Simulation summary

crystal; symmetry; system; theory; remark; result; experiment
SrCrMn2F8; Cmmm; (100) surface, 10.5 Å film; r²SCAN+rVV10; not the ground state; CBM depth below vacuum 3.15 eV; -
Ca2MgCoRh; C2/c; -; r2SCAN; doubtful; enthalpy of formation -0.13 eV per atom; -
strontium scandate; Cmcm, #63; Pb atom occupying a Sc lattice site, sublattice concentration 1/12; r²SCAN+rVV10; -; ΔE_sub 7.94 eV; -
Ga3Al2N2P3; Cm, #8; (0 1 0) surface, 5.3 Å thick film; r2SCAN; -; ionisation energy 5.54 eV; -
HgZn2O3; Fdd2, #43; (0 1 0) surface, 5.1 Å thick film; r2SCAN; -; ionisation energy 5.88 eV; -
Pt4ZnAu3; Fmm2, #42; -; PBEsol; -; "DOS within ~0.4 eV of E_F 0.757 states/eV per atom; VRH shear modulus G 44.31 GPa; Hill Young's modulus E_H 124.4 GPa; frequency of the highest optical mode at Γ in the computed cell 181.4 cm⁻¹; mixing enthalpy with respect to Pmmn PtZn and Pmmn PtAu -16.84 meV/atom; Poisson's ratio ν_H in the Hill approximation 0.404"; -
MgSn4ZnO6; -; neutral Mg-on-Sn antisite (site 3 of 4) in a sheet, 36-atom cell; PBEsol; doubtful; CBM depth below vacuum 2.65 eV; -
SrNi2Ge2; I4/mmm, #139; (1 0 1) surface, 3.8 Å thick film; HSE06; -; calculated bandgap energy 0.00 eV; bulk SrNi2Ge2 (ThCr2Si2 type, I4/mmm): band gap = 0 eV (a metal, no gap)
ordered Cs0.5K0.5S; P-62m, #189; -; PBEsol; -; mixing enthalpy with respect to P-62m KS and P-62m CsS 10.83 meV/atom; -
TaNb2CN2; P-6m2, #187; -; HSE06; -; DOS within ~0.4 eV of E_F 0.266 states/eV per atom; -
Sr2PtH6; Cmce, #64; (1 1 0) surface, 5.1 Å thick film; optB88-vdW; doubtful: it includes the strain energy of another functional's geometry; specific surface energy 0.79 J/m2; -
Mn3Fe2Si3; P63/mcm, #193; Bi atom occupying a Si lattice site, doped with 16.7% bismuth; HSE06; -; "DOS within ~0.4 eV of E_F 0.307 states/eV per atom; spin polarization near the Fermi level -8.07 %; cell spin magnetic moment 31.51 Bohr magnetons; maximum spin magnetic moment on a single atom 4.029 Bohr magnetons"; -
Pb3SnS2Se2; Pmm2, #25; -; TM; -; calculated energy gap between occupied and unoccupied states 0.019 eV; -
FePt5; P4/mmm; (110) surface, 5.8 Å film; PBEsol; -; work function φ 5.54 eV; -
wurtzite-stannite Cu2CdSiSe4; -; B atom occupying a Si lattice site, sublattice concentration 1/4; PBEsol; -; ΔE_sub 1.10 eV; -
Ca2RuIr3Si4; P-4m2, #115; Sr atom occupying a Ca lattice site, sublattice concentration 1/8; vdW-DF-C09; doubtful: it includes the strain energy of another functional's geometry; ΔE_sub 0.26 eV; -
Mn2Ge; P63/mmc, #194; (10-10) surface, 3.6 Å thick film; r2SCAN; -; "DOS within ~0.2 eV of E_F 0.692 states/eV per atom; spin polarization near the Fermi level -35.71 %; maximum spin magnetic moment on a single atom 3.836 Bohr magnetons"; -
MoRh2Zn; P4/mmm, #123; (1 1 0) surface, 3.9 Å thick film; LDA; -; DOS within ~0.2 eV of E_F 1.212 states/eV per atom; -
NbWS2Se2; C2/m, #12; -; HSE06+D3(BJ); -; calculated bandgap energy 0.00 eV; -
Nb4Mo; I4/m, #87; (1 1 0) surface, 15.4 Å thick film; HSE12; -; calculated bandgap energy 0.00 eV; -
Ca4PdN2; Cmcm, #63; Sr atom occupying a Ca lattice site (4-fold site), sublattice concentration 1/16; HSE06; -; "unit-cell edge length a 3.720 Å; b-axis length 12.21 Å; c lattice constant 12.34 Å; ⟨d⟩ from the doped site to its 4 NNs 2.704 Å; lattice volume change on a per-atom basis 1.390 %"; -
BaBF5; Pmn21; Si substituting for B, 1 in 4; HSE06; -; "unit-cell edge length a 5.028 Å; b-axis length 8.816 Å; c lattice constant 4.555 Å; ⟨d⟩ from the doped site to its 4 NNs 1.666 Å; lattice volume change on a per-atom basis 3.400 %"; -
MgPdAu6; I4/mmm, #139; (1 0 0) surface, 6.0 Å thick film; r2SCAN; -; DOS within ~0.2 eV of E_F 0.340 states/eV per atom; -
SrLa2; I4/mmm, #139; (1 1 0) surface, 13.2 Å thick film; AM05; -; specific surface energy 0.79 J/m2; -